Calculated properties

[r²SCAN+U] TlTiF₄ in C2/c: heat of formation = -3.15 eV atom⁻¹
[r2SCAN] ScCu₈Ga₃ in P3m1: heat of formation = -0.11 eV atom⁻¹
[r2SCAN] Sc6SnAs2Se3 in C2/m: heat of formation = -1.57 eV atom⁻¹
[r²SCAN+rVV10] NaInP₂S₆ in Fdd2: heat of formation = -0.65 eV atom⁻¹
[r2SCAN] ScAgGa₂ in Pnma: heat of formation = -0.46 eV atom⁻¹
[r2SCAN] HfCuZn in Immm: heat of formation = -0.19 eV atom⁻¹
[r2SCAN] Ni8Si2B in C2/m: heat of formation = -0.33 eV atom⁻¹
[r²SCAN+rVV10] C14H10N6O4Zn in Cc: heat of formation = -0.22 eV atom⁻¹
[r²SCAN+rVV10] Ca5SnCl12 in C2/m: heat of formation = -2.50 eV atom⁻¹
[r2SCAN] Mg₁₇InAl₁₁ in Cm: heat of formation = -0.02 eV atom⁻¹
[r²SCAN+rVV10] Zr2CI2 in P-3m1: heat of formation = -1.07 eV atom⁻¹
[r2SCAN] YZr₃C₂S₂ in P3m1: heat of formation = -1.51 eV atom⁻¹
[r2SCAN] Sc₃Ti₂Zn₃ in Immm: heat of formation = -0.25 eV atom⁻¹
[r²SCAN+rVV10] K₃Tm₃US₈ in R3̄m: heat of formation = -2.11 eV atom⁻¹
[r2SCAN] Rb₄BaSi₃O₉ in Ama2: heat of formation = -2.73 eV atom⁻¹
[r²SCAN+rVV10] C₁₄H₂F₁₀N₂ in P2₁/c: heat of formation = -0.59 eV atom⁻¹
[r2SCAN] HfTi₃Zn₈ in P3m1: heat of formation = -0.29 eV atom⁻¹
[r²SCAN+rVV10] C₁₅H₁₁N₃O₃ in P1̄: heat of formation = -0.04 eV atom⁻¹
[r²SCAN+rVV10] K₃BP₂ in C2/c: heat of formation = -0.54 eV atom⁻¹
[r2SCAN] Sc₄CP in C2/c: heat of formation = -0.80 eV atom⁻¹
[r2SCAN] BaAg₉In₂ in R3̄m: heat of formation = -0.09 eV atom⁻¹
[r2SCAN] BaTiIrO₆ in P312: heat of formation = -2.19 eV atom⁻¹
[r2SCAN] Na4SeO5 in I4: heat of formation = -1.48 eV atom⁻¹
[r2SCAN] BaSrCa₂Au in P4/mmm: heat of formation = -0.36 eV atom⁻¹